DFT results

Crystal	Symmetry	System	Theory	Volume [Å³ per atom]
InAl₂PAs₂	I-4m2	3 GPa	LDA	22.2